Q: What does r2SCAN+D3(BJ) give for HfZr2S2Se4 (space group P3m1) (+0.75% biaxial strain in the (0001) plane)?
A: The theoretical smallest direct gap is 1.252 eV.